DFT results

1. Pb₃Be₃S₂Se₄ (Cm), +1.5% uniaxial strain along [010]: DD-r2SCANH theoretical band gap 1.8 eV
2. WSbS5 (C2/c): DFT (LDA) theoretical band gap 0.0 eV